Calculated properties

- Ga3 Zr1 (#12), neutral V$_{\mathrm{Zr}}$ center, Zr-rich case, periodic cell with 32 atoms: DFT-r2SCAN (remark: doubtful: it includes the strain energy of another functional's geometry) formation enthalpy 2.82 eV
- Ni1 O3 P1 (#12), neutral Ni$_{\mathrm{P}}$ center, 30-atom cell, μ$_i$ = μ$_i$(pure element): rev-vdW-DF2 (remark: not the ground state) formation enthalpy 2.60 eV
- Hf5N5O2 (C2/m), neutral Hf vacancy (next to 5 N and 1 O), 36-atom cell, from the pure elements: SevenNet-l3i5 (machine-learned potential) formation enthalpy 4.91 eV
- Al1 Ga1 N1 P1 (#25), neutral Ga$_{\mathrm{P}}$ center, 32-atom cell, μ$_i$ = μ$_i$(pure element): DFT-r2SCAN (remark: doubtful: it includes the strain energy of another functional's geometry) formation enthalpy 2.96 eV
- Mo1 Si6 W2 (#69), neutral V$_{\mathrm{W}}$ center, 27-atom cell, μ$_i$ = μ$_i$(pure element): MACE-MPA-0 (machine-learned potential) formation enthalpy 2.89 eV
- Co3 Ge1 Si2 Ti3 (#157), neutral V$_{\mathrm{Si}}$ center, 27-atom cell, μ$_i$ = μ$_i$(pure element): DFT-PBE formation enthalpy 3.45 eV
- Cs3ScV2O8 (P-3m1), neutral O vacancy (2-fold site), 28-atom cell, from the pure elements: DFT-PBE formation enthalpy 4.79 eV
- Bi2 Sb2 Se3 Te3, neutral V$_{\mathrm{Te}}$ center (next to 3 Sb) in a sheet, 20-atom cell, μ$_i$ = μ$_i$(pure element): DFT-r2SCAN (remark: doubtful: it includes the strain energy of another functional's geometry) formation enthalpy 1.34 eV
- Mo1 S4 V1 (#187), neutral Vac$_{\mathrm{S}}$ center (next to 3 V), 24-atom cell, μ$_i$ = μ$_i$(pure element): PBE+D3(BJ) formation enthalpy 2.05 eV
- Sn3S2Se (P-3m1), neutral Se interstitial, 24-atom cell, from the pure elements: PET-OMAD-S (machine-learned potential) formation enthalpy 2.61 eV
- ordered Sn$_{0.5}$Si$_{0.5}$O$_2$ (#141), neutral Si$_{\mathrm{Sn}}$ center, 36-atom cell, μ$_i$ = μ$_i$(pure element): DFT-PBE formation enthalpy 0.00 eV
- ordered MoS$_{1.75}$Se$_{0.25}$ (#156), neutral H$_{\mathrm{i}}$ center, 48-atom cell, μ$_i$ = μ$_i$(pure element): DFT-r2SCAN (remark: doubtful: it includes the strain energy of another functional's geometry) formation enthalpy 1.81 eV
- Se4 Ta1 V1 (#187), neutral Vac$_{\mathrm{Se}}$ center (next to 3 V), referenced to the elemental phases, 24 atoms per supercell, biaxial ε$_∥$ = -0.8% in (0001): DFT-PBE (remark: doubtful: it includes the strain energy of another functional's geometry) formation enthalpy 1.54 eV
- Al6 In1 P7 (#8), neutral In$_{\mathrm{Al}}$ center (site 4 of 6), 42-atom cell, μ$_i$ = μ$_i$(pure element): DFT-PBEsol formation enthalpy 0.77 eV
- ordered HgSe$_{0.5}$Te$_{0.5}$ (#160), neutral V$_{\mathrm{Te}}$ center, 28-atom cell, μ$_i$ = μ$_i$(pure element): PBEsol+D3(BJ) (remark: doubtful: it includes the strain energy of another functional's geometry) formation enthalpy 1.81 eV
- Hg1 S6 Se2 Zn7 (#8), neutral V$_{\mathrm{Zn}}$ center (site 5 of 7), 32-atom cell, μ$_i$ = μ$_i$(pure element): PET-OMAD-S (machine-learned potential) formation enthalpy 3.33 eV
- Si4 Ti3 W1 (#25), neutral Si$_{\mathrm{Ti}}$ center (site 3 of 3), biaxially strained by -0.5% in (001) (hexagonal {10-10}), supercell of 32 atoms, referenced to the elemental phases: DFT-PBE formation enthalpy 2.11 eV
- Ta1 Te4 W1 (#187), neutral V$_{\mathrm{Ta}}$ center, 24-atom cell, μ$_i$ = μ$_i$(pure element): PET-OMAD-S (machine-learned potential) (remark: doubtful: it includes the strain energy of another functional's geometry) formation enthalpy 2.59 eV
- C4 Hf1 Ta3 (#166), neutral H$_{\mathrm{i}}$ center, referenced to the elemental phases, 32 atoms per supercell, biaxial ε$_∥$ = +3% in (111): DFT-PBE formation enthalpy 1.41 eV
- Ge3 Se2 Sn1 Te2 (#160), neutral Ge$_{\mathrm{Te}}$ center (3-fold site), 32-atom cell, μ$_i$ = μ$_i$(pure element): MACE-MPA-0 (machine-learned potential) (remark: doubtful: it includes the strain energy of another functional's geometry) formation enthalpy 1.06 eV
- H4 K2 Pd1 (#139), neutral V$_{\mathrm{H}}$ center (2-fold site), 35-atom cell, μ$_i$ = μ$_i$(pure element): PET-OMat-S (machine-learned potential) formation enthalpy 0.09 eV
- Ir1 Mo1 O5 (#38), neutral V$_{\mathrm{Mo}}$ center, +1.2% biaxial strain in the (001) plane of the ordered structure, 28-atom supercell, referenced to the pure elements: DFT-PBEsol formation enthalpy 8.94 eV
- Mo1 S3 Te1 W1 (#156), neutral Mo$_{\mathrm{S}}$ center (site 3 of 3), 24-atom cell, μ$_i$ = μ$_i$(pure element): DFT (LDA) (remark: doubtful: it includes the strain energy of another functional's geometry) formation enthalpy 6.05 eV
- fluorite-type Al$_2$Cu (#225), neutral V$_{\mathrm{Al}}$ center, Al-rich case, periodic cell with 24 atoms: DFT-r2SCAN formation enthalpy 2.18 eV